DFT results

cubic Al3InP4 (space group No. 215) by GW (G0W0 from PBEsol) => calculated bandgap 2.26 eV